Simulation summary

We ran HSE06 ΔSCF on r2SCAN+rVV10 geometries on a surface Hf atom (bonded to 6 O; 0.9 Å below the adsorbate-free surface's top heavy atom) beside reacted HCOOH (split into CHO2 (on Hf) and H (on O)) on bare, unpassivated (001) surface of the monoclinic polymorph of HfO2 (surface coverage 0.95 nm⁻²) (remark: its lab check passed, but had no case like this; the surface is metastable, as it has a lower form; other products may be lower; less sure for a transition metal in a compound) and found that its Hf 4f7/2 binding energy shift relative to the substrate peak is 0.03 eV.